Calculated properties

According to PBE, AlAs₂Ga₂P (space group I4̄m2) has a direction-averaged hole mass m_h (harmonic mean) of 0.158 m_0, a Voigt–Reuss–Hill shear modulus of 43.43 GPa, an aggregate Young's modulus Y (VRH) of 107.4 GPa, a C11 of 133.4 GPa and a C12 of 22.53 GPa. According to r2SCAN, LuAuSn (space group F-43m) (at 2 GPa) has a lowest zone-center optical phonon frequency (negative if imaginary) of 137.0 cm^-1.